Computed values

With PBE0-D3(BJ), we obtain for gaseous Cu(hfac)2(PMe3) (hfac: hexafluoroacetylacetonato) a shortest Cu-O distance (centre to ligand) of 1.946 Å, a longest Cu-O distance (centre to ligand) of 2.198 Å, a Cu-P distance (centre to ligand) of 2.303 Å, an intrinsic atomic orbital charge on the central Cu of 1.19 e and a Bader charge on the central Cu of 1.13 e.

Calculations on gaseous Cu(hfac)(NH3) (hfac: hexafluoroacetylacetonato) with PBE0-D3(BJ) yield a shortest Cu-O distance (centre to ligand) of 1.864 Å, a longest Cu-O distance (centre to ligand) of 2.184 Å, a Cu-N distance (centre to ligand) of 1.920 Å, an intrinsic atomic orbital charge on the central Cu of 0.65 e and a Bader charge on the central Cu of 0.66 e.